Calculated properties

## isolated Sn adatom on Mo(100)
RPBE results
remark: the same calculation in r2SCAN+rVV10 missed its lab check on barriers
lowest-barrier direction's hop activation energy: 1.201 eV
surface exchange barrier: 1.425 eV

## single adatom of W on Cu(111) with one quarter of its top-layer sites taken by Ta
RPBE results
remark: not checked against measurements; a lower route may have been missed; the adatom is metastable, as it's lower once it enters or rearranges the surface; it may sink or react before it hops; the adatom is partly embedded, or the surface buckles under it; the added element's arrangement is assumed
lowest-barrier direction's hop activation energy: 0.490 eV
surface exchange barrier: 0.875 eV

## a single S adatom on Rh(100)
GGA-PBEsol results
remark: the same calculation in r2SCAN+rVV10 missed its lab check on barriers
lowest-barrier direction's hop activation energy: 1.234 eV

## isolated Mg adatom on Pd(111)
RPBE results
remark: the same calculation in r2SCAN+rVV10 missed its lab check on barriers; the slab's magnetism may be an artefact
lowest-barrier direction's hop activation energy: 0.077 eV

## individual sodium atom on otherwise adsorbate-free NiSi(010) (Pnma indexing, smallest lattice constant b)
RPBE results
remark: the same calculation in r2SCAN+rVV10 missed its lab check on barriers; the thin slab distorts; the surface is metastable, as it has a lower form
lowest-barrier direction's hop activation energy: 0.171 eV

## a single Pd adatom on monolayer 1T-SnS2
GGA-PBEsol results
remark: the same calculation in r2SCAN+rVV10 missed its lab check on barriers
lowest-barrier direction's hop activation energy: 0.927 eV

## single Ir atom adsorbed on Ag(111) at a biaxial strain of −1.5%
GGA-PBEsol results
remark: not checked against measurements; functionals disagree on its spin
lowest-barrier direction's hop activation energy: 0.067 eV

## Ge/WC(0001) (W-terminated, clean), single adatom
RPBE results
remark: the same calculation in r2SCAN+rVV10 missed its lab check on barriers
lowest-barrier direction's hop activation energy: 0.336 eV

## isolated Hf adatom on Zn(0001)
RPBE results
remark: the same calculation in r2SCAN+rVV10 missed its lab check on barriers
lowest-barrier direction's hop activation energy: 0.880 eV

## a single Mg adatom on Os(0001)
r2SCAN+rVV10 results
remark: this method missed its lab check on barriers
lowest-barrier direction's hop activation energy: 0.101 eV

## adsorbed Mo monomer on I-modified Ru(0001) (¼ ML I)
GGA-PBEsol results
remark: not checked against measurements; the added element's arrangement is assumed
lowest-barrier direction's hop activation energy: 0.543 eV

## single adatom of Co on Ta(110) with one quarter of its top-layer sites taken by Au
r2SCAN+rVV10 results
remark: not checked against measurements; the added element's arrangement is assumed
lowest-barrier direction's hop activation energy: 0.846 eV
surface exchange barrier: 0.933 eV

## isolated O adatom on Hf(0001)
RPBE results
remark: the same calculation in r2SCAN+rVV10 missed its lab check on barriers; the program warned about an electronic state; the slab's magnetism may be an artefact
lowest-barrier direction's hop activation energy: 0.779 eV

## adsorbed Co monomer on Al(111) stretched biaxially by 3%
r2SCAN+rVV10 results
remark: not checked against measurements; the adatom is metastable, as it's lower once it enters or rearranges the surface; it's partly embedded in the top layer
lowest-barrier direction's hop activation energy: 0.311 eV

## isolated Pb adatom on single-layer MoTe2
HSE06//r2SCAN+rVV10 results
remark: the same calculation in r2SCAN+rVV10 missed its lab check on barriers
lowest-barrier direction's hop activation energy: 0.093 eV

## isolated S adatom on Ti(0001)
r2SCAN+rVV10 results
remark: this method missed its lab check on barriers
lowest-barrier direction's hop activation energy: 0.179 eV

## Os adatom on bare MgO(100)
r2SCAN+rVV10 results
remark: this method missed its lab check on barriers; functionals disagree on its spin
lowest-barrier direction's hop activation energy: 0.571 eV

## a single Ni adatom on Co(0001) under 1.5% of biaxial compression
RPBE results
remark: not checked against measurements
lowest-barrier direction's hop activation energy: 0.131 eV

## lone Si adatom on an octahedrally coordinated (1T) ZrS2 monolayer
HSE06//r2SCAN+rVV10 results
remark: the same calculation in r2SCAN+rVV10 missed its lab check on barriers; the program warned about an electronic state; may depend on the cell and k-mesh
lowest-barrier direction's hop activation energy: 0.582 eV

## Ga adatom on bare AlN(10-10)
HSE06//r2SCAN+rVV10 results
remark: the same calculation in r2SCAN+rVV10 missed its lab check on barriers
lowest-barrier direction's hop activation energy: 0.244 eV

## a single In adatom on bare CoSi2(111), ending in a Si-Co-Si trilayer
rev-vdW-DF2 results
remark: the same calculation in r2SCAN+rVV10 missed its lab check on barriers
lowest-barrier direction's hop activation energy: 0.358 eV

## isolated B adatom on the clean (001) surface of tetragonal β-Mo2N-type W2N
RPBE results
remark: the same calculation in r2SCAN+rVV10 missed its lab check on barriers; the adatom is metastable, as it's lower once it enters or rearranges the surface; it may sink or react before it hops; the surface is metastable, as it has a lower form
lowest-barrier direction's hop activation energy: 2.253 eV

## Si adatom on bare RuO2(110)
rev-vdW-DF2 results
remark: the same calculation in r2SCAN+rVV10 missed its lab check on barriers
lowest-barrier direction's hop activation energy: 0.508 eV
hopping diffusion barrier along the second easiest direction: 1.346 eV